Computed values

We ran optB88-vdW on LaZrC (Pmmn, no. 59) and found that its N(E) within ~0.2 eV of E_F is 0.880 states/eV per atom.
We ran r2SCAN+D3(BJ) on SrIn2Se4 (I422, no. 97) and found that its cell volume per atom is 29 Å³/atom.
When MgLa2Y (I-4m2, no. 119) is calculated with HISS, the lowest Γ-point phonon frequency excluding acoustic modes (imaginary reported as negative) is 30.27 cm^-1.
We ran PET-OMAD-S (machine-learned potential) on Mo4Sn3PbO16 (R3, no. 146) and found that its polycrystalline shear modulus in the Voigt-Reuss-Hill approximation is 15.63 GPa, its E_Hill is 38.03 GPa, its maximum zone-centre vibrational frequency of the computational cell is 906.0 cm^-1, its mixing energy relative to MoSnO4 and MoPbO4 in the P213 structure is -0.491 meV atom⁻¹, its Voigt-Reuss-Hill Poisson ratio ν_VRH is 0.217 and its longitudinal wave velocity of the polycrystalline aggregate is 2.911 km/s.
We ran SCAN+rVV10 on BeMg3Te4 (Cm, no. 8) (uniaxial strain ε = -1% along [010]) and found that its energy relative to the unstrained structure is 0.463 meV atom⁻¹ and its stress along the uniaxial loading direction (positive for tension) is -0.483 GPa.
When NbRu5 (P-62m, no. 189) is calculated with hybrid DFT (HSE06), the bulk modulus K is 316 GPa.
We ran MS0 on Ga2AlP2As (P3m1, no. 156) (ε_biax = +1.2% in the (0001) plane) and found that its energy relative to the unstrained structure is 1.922 meV atom⁻¹ and its average in-plane stress (σ_xx + σ_yy)/2 (tensile > 0) is 1.508 GPa.
When La2Sc4InGa5 (I4/mmm) is calculated with DFT-PBEsol, the cell volume per atom is 21 Å³/atom.